According to LAK, orthorhombic Th4N2Bi2SO (C222) has an enthalpy of formation of -1.90 eV atom⁻¹.
At the r²SCAN level, trigonal Ga3In2SbN3As3 (P31m) shows an enthalpy of formation of -0.05 eV atom⁻¹.